DFT results

According to transition-state theory on HSE06-D3(BJ)//r²SCAN+rVV10, the reaction O-GaMe2* + N2O → O-GaMe(OMe)* + N2 (oxidant's insertion; following O-H* + GaMe3 → O-GaMe2* + CH4; the grafted Ga is bonded to one O and one OH of the surface) on α-cristobalite SiO2(101) slab with 4.9 single Si–OH groups per square nanometer of surface (1.63 nm² cell) (remark: not checked against measurements) has a log10 of the first-order rate constant in s⁻¹ for barrier crossing from the adsorbed state at 300 °C of -7.3 and a log10 of the first-order rate constant in s⁻¹ for barrier crossing from the adsorbed state at 400 °C of -4.4.